formula & system & functional & remark & onset of the O K-edge absorption (where the cross-section reaches 0.25 Mb) [eV] & centroid of the O K-edge absorption (over 528 to 548 eV) [eV] & peak energy of the O K-edge absorption (1st of 3 peaks) [eV] & peak energy of the O K-edge absorption (2nd of 3 peaks) [eV] & peak energy of the O K-edge absorption (3rd of 3 peaks) [eV] \\
\hline
amorphous InGaZnO4 (cooled at 3 K/ps) & O atom (neighbours Ga at 1.86 Å (which has 5 O), Zn at 1.88 Å (5 O), In at 2.10 Å (6 O), Zn at 2.15 Å (5 O)), defect-free, quenched sample 3, 1 eV broadening, energy scale calibrated to ZnO's measured peak & r2SCAN with half a core hole & such values missed their lab check; a learned potential made the glass & 532.27 & 539.82 & 534.4 & 539.3 & 541.8 \\